First-principles data

Zr5S2 [C2/c, monoclinic]
functional: r²SCAN
ρ: 6.28 g cm⁻³
energy above the convex hull of competing phases: 58 meV/atom
cohesion energy: 5.92 eV per atom
density of states at the Fermi energy: 0.56 per eV per atom

Sc4AsSe2 [Cmcm, orthorhombic]
functional: r²SCAN
net spin moment: 0.00 μ_B/atom

monoclinic MnBiO3 [C2/c, monoclinic]
functional: r2SCAN+rVV10
formation energy per atom: -1.75 eV per atom

Ga15MnCu16Se24S8 [P1, triclinic]
functional: r²SCAN
theoretical bandgap: 0.00 eV

VCu2 [P4/nmm]
functional: r²SCAN
mean atomic volume: 12.1 A^3/atom

MnCaNaO4 [Cmcm, orthorhombic]
functional: r2SCAN+U (on a learned potential's structures, which DFT didn't relax again where its forces were small, with any size correction from that potential's own relaxations)
remark: here with no correction for the supercell's size
hydrogen interstitial migration energy for three-dimensional diffusion: 0.919 eV

AcH2I [P-3m1, trigonal]
functional: r2SCAN+rVV10
net spin moment: 0.00 μ_B/atom

SnTe5 [P2/m, monoclinic], (11-1) surface
functional: r2SCAN+rVV10
surface energy: 0.31 J/m2

Mo3Cr13 [Amm2]
functional: r²SCAN
ρ: 7.42 g cm⁻³
energy above the convex hull of competing phases: 85 meV/atom
cohesion energy: 3.80 eV per atom
density of states at the Fermi energy: 0.19 per eV per atom

AlGa2Ho6 [Immm, orthorhombic]
functional: r²SCAN
remark: 4f moments left out
net spin moment: 0.00 μ_B/atom

Sn2AgSe3 [C2/m, monoclinic], (10-1) surface
functional: r2SCAN+rVV10
surface energy: 0.45 J/m2

BeHg3S4 [I-42m, tetragonal], neutral sulfur vacancy
functional: r2SCAN+rVV10
net moment change per monovacancy (ΔM_vac): 0.00 μB

3C-GeC
functional: r²SCAN
net spin moment: 0.00 μ_B/atom

A15 GaNb3 [Pm-3n, cubic], compare: mixture
functional: LDA against the same mixture relaxed again
LDA energy relative to the mixture of competing phases: 49 meV/atom

ScZrN [P-6m2], interstitial Zn
functional: r²SCAN
intercalation voltage for one added Zn atom: -0.17 V
effective volume of one added zinc atom: 11.2 Å3
change in total magnetic moment of the cell on adding one Zn atom: 1.99 μB

Nb3FeNd2Ca2O14 [P2/c, monoclinic], silver at an interstitial site
functional: r2SCAN+U
remark: 4f moments left out
binding energy for single-Ag insertion: -3.33 eV
effective volume of one added silver atom: 19.8 Å3
change in total magnetic moment of the cell on adding one Ag atom: 1 μB